Calculated properties

* Zr₄C₂AsSe (P-6m2): PET-MAD-S 1.6 (machine-learned potential) lowest optical phonon at the zone centre (negative if imaginary) 93.36 cm⁻¹
* Y6O6TeS2 (P-31m): MACE-MPA-0 (machine-learned potential) lowest optical phonon at the zone centre (negative if imaginary) 94.56 cm⁻¹